Calculated properties

According to GGA-PBEsol, tetragonal NaYBi$_{6}$ [#123] has an E$_{form}$ of -0.29 eV per atom.

At the GGA-PBEsol level, rhombohedral ordered Sn$_{0.125}$Ge$_{0.125}$Si$_{0.75}$ [#160] (+3.6% biaxial strain in the (0001) plane, other dimensions held) shows a strain energy of 33.29 meV per atom and a mean in-plane stress σ$_{∥}$ (positive = tensile) of 6.234 GPa.

According to vdW-DF, tetragonal Ti$_{2}$PdZn [#123] (-2% biaxial strain in the (001) plane) has an average DOS within approximately ±0.2 eV of the Fermi level of 1.165 states/eV per atom, an average Fermi velocity of 2.386 10⁵ m/s, a strain energy of 2.441 meV per atom and a mean in-plane stress σ$_{∥}$ (positive = tensile) of -1.259 GPa.

At the LDA (VWN) level, trigonal PtSeTe [#156] (at 3 GPa) shows a computed energy band gap of 0.00 eV.